Simulation summary

Crystal  Symmetry  System  Functional  Remark  Gallium-69 contact hyperfine constant [MHz]  b(⁶⁹Ga) (axial hf term, A∥ = a + 2b) [MHz]
hexagonal GaN  -  Al–N complex (Al_Ga–N_i), charge +1, spin 1, about Cs symmetry, nucleus: Ga with 4 N at 1.92 to 1.95 Å, 5.44 Å from the atom with the most spin, mean of 2 alike  DD-PBE0 on HSE06 geometries  the isotropic part lacks core polarization  7.10  0.93
β-Ga2O3  C2/m, monoclinic  N–vacancy complex (N_O–V_Ga), charge +3, spin 1/2, on the Ga site with 4 O at a mean 1.84 Å and the O site with 3 Ga at a mean 1.91 Å, about Cs symmetry, nucleus: Ga with 5 O at 1.89 to 2.05 Å, 3.52 Å from the atom with the most spin, mean of 2 alike  DD-PBE0 on HSE06 geometries  the isotropic part lacks core polarization  6.78  1.37
cubic GaP  -  P vacancy (V_P), charge +2, spin 1/2, about C3v symmetry, nucleus: Ga with 3 P at 2.31 Å, with the most spin, mean of 3 alike  r²SCAN on HSE06 geometries  this charge is never the stable one; the isotropic part lacks core polarization; in a test radical the isotropic part was over 25% off the all-electron value  71.7  30.8
zinc-blende GaAs  F-43m  vacancy of Ga, charge -1, spin 1, about C3v symmetry, nucleus: Ga with 4 As at 2.43 to 2.48 Å, 4.58 Å from the atom with the most spin, mean of 3 alike  HSE06 hybrid DFT  probably depends on the cell's size; the isotropic part lacks core polarization  4.77  1.30
monoclinic ZnGaInO4  P2/m, monoclinic  Al–vacancy complex (Al_Zn–V_Zn), Ga and Zn ordered in rows, charge 0, spin 1/2, about C1 symmetry, nucleus: Ga with 5 O at 1.87 to 2.17 Å, 1.9 Å from the atom with the most spin  HSE06 hybrid DFT  this charge is never the stable one; the isotropic part lacks core polarization  -99.1  -1.25